First-principles data

Compound  Space group  System  Functional  Computed band gap [eV]  observed
monoclinic EuCu₂Sn₂  C2/m  -  r2SCAN+SOC  0.0  -
CaAgRhH6  F-43m  +1.5% uniaxial strain along [001], other dimensions held  DFT (LDA)  1.9  -
trigonal In₃Al₃P₂Sb₄  P3m1  on the lattice of Ga3Al3P2Sb4  hybrid DFT (HSE06)  0.4  -
rock-salt MgSe  -  -  hybrid DFT (HSE06)  2.7  MgSe (zincblende, F-43m): band gap 4.0 eV
orthorhombic ordered Hf₀.₅Zr₀.₅O₂  Pmmn  2 + 2 superlattice  DFT (r2SCAN)  4.8  -
Ag2B2TeS2Se  C2  +3.6% biaxial strain in the (001) plane, other dimensions held  LDA+SOC  1.0  -
monoclinic GaAl₃N₃Sb  Cm  -  DFT-PBEsol  0.0  -
rhombohedral HfSeH₂  R3m  -  HSE12s  1.1  -